When 2H-molybdenum sulfide selenide is calculated with r2SCAN+rVV10, the net magnetic moment is 0.00 μB/atom.
We ran r2SCAN+U on the (21-30) face of CuCoO2 [No. 194] (spin-restricted) and found that its surface energy is 1.75 J/m2.
We ran r²SCAN on the (100) surface of Pt4Cu [I4/m] and found that its work function is 5.32 eV.
When BaTa2O6 [P63/mcm] is calculated with r²SCAN, the formation energy is -3.27 eV/atom.
When LuYSc2O6 [No. 148] is calculated with r²SCAN, the theoretical band gap is 4.98 eV.
When ScAuSi [P-6m2] is calculated with HSE, the theoretical band gap is 0.00 eV.
We ran the study of doping limits (r2SCAN, against HSE06's band edges) on LaZnAsO [No. 166] and found that its n-type doping limit below the conduction-band bottom is 0.46 eV.
We ran G0W0 with spin-orbit coupling on GeSiS3 [No. 14] and found that its theoretical band gap is 3.31 eV.